Within PBE, InAu7O4 in C2/m is found to have an energy of formation of -0.02 eV/atom.